Calculated properties

binary-encounter-Bethe (BEB) theory on Hartree-Fock orbitals with an ωB97M-V threshold run on gaseous Si(NMe2)2(OH), name: bis(dimethylamido)(hydroxo)silicon (remark: not checked against measurements) finished: total EI cross section (50 eV) = 18.6 Å², total EI cross section (70 eV) = 19.9 Å², total EI cross section (100 eV) = 19.6 Å², total EI cross section (200 eV) = 15.7 Å², total EI cross section (500 eV) = 9.26 Å², total EI cross section (1000 eV) = 5.62 Å²